First-principles data

According to r2SCAN+U, Sr5Ti7O19 [Pmma] has a density of 4.90 g cm⁻³ and an energy relative to competing phases of 56 meV/atom.

According to r2SCAN+rVV10, PbBi3Te6 [R-3m] has a density of 7.71 g cm⁻³, an energy relative to competing phases of 50 meV/atom, an E_coh of 2.83 eV per atom and a N(EF) of 0.53 per eV per atom.

According to r²SCAN, MgO [P-6m2] has a density of 3.57 g cm⁻³, an energy relative to competing phases of 85 meV/atom and an E_coh of 5.16 eV per atom. When MgO (Fm-3m) is measured, the cohesive energy is 1000 kJ/mol. When MgO (periclase, Fm-3m) is measured, the density is 3.6 g/cm³ (298 K).

According to r²SCAN, Sc2ZrGa [P-3m1] has a density of 4.94 g cm⁻³, an energy relative to competing phases of 29 meV/atom, an E_coh of 4.53 eV per atom and a N(EF) of 0.83 per eV per atom.

According to r²SCAN, MgTaRu2 [Fm-3m] has a density of 11.24 g cm⁻³, an energy relative to competing phases of 11 meV/atom, an E_coh of 5.95 eV per atom and a N(EF) of 0.70 per eV per atom.

At the r²SCAN level, LiMg3Pt2Ga2 [P3m1] shows a density of 7.36 g cm⁻³, an energy relative to competing phases of 13 meV/atom, an E_coh of 3.67 eV per atom and a N(EF) of 0.44 per eV per atom.

According to r²SCAN, PrRh4Hg2B2 [P6/mmm] has a density of 11.02 g cm⁻³, an energy relative to competing phases of -7 meV/atom and a N(EF) of 0.32 per eV per atom.

At the r²SCAN level, CsBa2Au5 [Cmcm] shows a density of 9.46 g cm⁻³, an E_coh of 3.40 eV per atom and a N(EF) of 0.267 per eV per atom.

According to r²SCAN, LiCoO2 [Fd-3m] has a density of 5.14 g cm⁻³, an energy relative to competing phases of -51 meV/atom and an E_coh of 4.75 eV per atom. As measured, LiCoO2 (R-3m) has a density of 5010 kg/m³ (298 K).

According to r2SCAN+rVV10, SrSn2Bi [R-3m] has a density of 7.31 g cm⁻³, an energy relative to competing phases of 50 meV/atom, an E_coh of 3.29 eV per atom and a N(EF) of 0.41 per eV per atom.

According to r²SCAN, AgZnF3 [Pm-3m] has a density of 6.04 g cm⁻³, an energy relative to competing phases of 33 meV/atom and an E_coh of 3.39 eV per atom.

At the r²SCAN level, CaTb3Y12N16 [R3m] shows a density of 6.36 g cm⁻³, an energy relative to competing phases of 16 meV/atom and a N(EF) of 0.19 per eV per atom.